Simulation summary

Mg2CuGa6 (C2/m, monoclinic) / r2SCAN meta-GGA / Re εr at 633 nm wavelength: -28 / imaginary part of the relative permittivity at 633 nm: 26